Computed values

compound	space group	system	functional	remark	longer of the 2 distinct O–Ti nearest-neighbour distances [Å]
BaTiO3	P4mm	(101) surface, tetragonal perovskite structure, 17.2 Å slab, relaxed in the 1×1 cell, cut between atomic planes 0.05 Å apart, with O outermost on both sides, on one of the slab's two faces, for the outermost O atom	r²SCAN	in r2SCAN the structure is unstable, or nearly so, even before it's strained; may depend on the slab's thickness	1.733